Within PBEsol, NpSbTe (P4/nmm, No. 129) is found to have a ρ of 10.16 g cm⁻³, an average distance from each atom to its closest neighbor of 3.069 Å, a unit-cell parameter a of 4.250 Å, a c-axis lattice parameter of 8.801 Å and a mean bond length between the Np site and its 9 nearest neighbours of 3.166 Å.